Computed values

Lu2(BO3)F3 [R32] was studied in HSE06, where its optical dielectric constant equals 2.58, its lowest optical phonon frequency ω_opt(Γ) equals 101 cm-1 and its highest zone-centre vibrational frequency including the LO shift equals 1336 cm-1.
CuCsO [Cmcm] was studied in r2SCAN, where its optical dielectric constant equals 3.95.
Within r2SCAN, NbLuO4 [I41/amd] is found to have an optical dielectric constant of 3.89, a lowest optical phonon frequency ω_opt(Γ) of 73 cm-1 and a highest zone-centre vibrational frequency including the LO shift of 917 cm-1.
Within r2SCAN, AlCsF4 [P-62m] is found to have an optical dielectric constant of 2.08, a lowest optical phonon frequency ω_opt(Γ) of 51 cm-1, a highest zone-centre vibrational frequency including the LO shift of 730 cm-1 and an average polar-mode frequency ⟨ω⟩ of 100 cm-1.
Hg2SCN [P-1] was studied in r2SCAN, where its optical dielectric constant equals 9.05.
Within r2SCAN, ThNBr [P4/nmm] is found to have an optical dielectric constant of 5.38, a lowest optical phonon frequency ω_opt(Γ) of 70 cm-1, a highest zone-centre vibrational frequency including the LO shift of 634 cm-1 and a lowest principal value of static εr of 8.53.
NaNbMoO6 [Cm] was studied in r2SCAN, where its optical dielectric constant equals 3.80, its lowest optical phonon frequency equals 84 cm-1, its highest zone-centre vibrational frequency including the LO shift equals 985 cm-1, its total width of the hyperbolic bands equals 640 cm-1 and its lowest polar phonon frequency equals 84 cm-1.
Re2SnO9 [C2/c] was studied in r2SCAN, where its optical dielectric constant equals 3.16, its lowest optical phonon frequency ω_opt(Γ) equals 34 cm-1 and its highest zone-centre vibrational frequency including the LO shift equals 1059 cm-1.
AlLuF6 [P21/c] was studied in r2SCAN, where its optical dielectric constant equals 1.97, its lowest optical phonon frequency ω_opt(Γ) equals 52 cm-1 and its highest zone-centre vibrational frequency including the LO shift equals 713 cm-1.
Within r2SCAN, K3SbS4 [R3c] is found to have an optical dielectric constant of 3.62, a lowest optical phonon frequency ω_opt(Γ) of 23 cm-1, a highest zone-centre vibrational frequency including the LO shift of 393 cm-1 and an average polar-mode frequency ⟨ω⟩ of 94 cm-1.
Within r2SCAN, BeBaRbF5 [P3m1] is found to have an optical dielectric constant of 2.14, a lowest optical phonon frequency ω_opt(Γ) of 28 cm-1, a highest zone-centre vibrational frequency including the LO shift of 942 cm-1 and an average polar-mode frequency ⟨ω⟩ of 29 cm-1.
ordered NaIn0.5Al0.5S2 [I-4] was studied in r2SCAN, where its optical dielectric constant equals 4.06.
Within r2SCAN, Ca2BN2Cl [R-3m] is found to have an optical dielectric constant of 3.33, a lowest optical phonon frequency ω_opt(Γ) of 80 cm-1 and a highest zone-centre vibrational frequency including the LO shift of 1842 cm-1.
AuCuH2Se2 [P2/c] was studied in r2SCAN, where its optical dielectric constant equals 7.02.
Within r2SCAN, Nb2HgO6 [C2/m] is found to have an optical dielectric constant of 4.80.
WTeSe [Pnma] was studied in r2SCAN, where its optical dielectric constant equals 12.02, its lowest optical phonon frequency equals 13 cm-1, its highest zone-centre vibrational frequency including the LO shift equals 282 cm-1, its greatest of the three principal refractive indices equals 3.91 and its mean Born dynamical charge on W equals -1.43 e.